We ran r2SCAN+rVV10 with HSE06 band edges on Pm-3m TmMg(100) on C2/c NdB3O6(10-1) (remark: this method failed a lab check: a barrier's change between two metals on one substrate; 4f levels left out) and found that its φBn is 2.23 eV and its φBp is 5.22 eV.
We ran dielectric-dependent PBE0 on an a-B0.8Ga0.2O1.5/GaN stack (remark: a learned potential made the glass) and found that its calculated band gap of the dielectric is 8.519 eV.
We ran DFT-r2SCAN on a NbW/a-Al2O3 gate stack (remark: a learned potential made the glass) and found that its metal work function after separation from the dielectric is 3.822 eV and its unrelaxed work of separation is 2.730 J/m².
When Ir(111) deposited on rutile-type SiO2(110) is calculated with r2SCAN+rVV10 (remark: this method failed a lab check: a work of adhesion's change between two substrates), the ideal work of separation is 1.02 J/m², the effective work of adhesion min(W_sep, 2γ_metal) is 1.02 J/m² and the Young's contact angle is 130 degrees.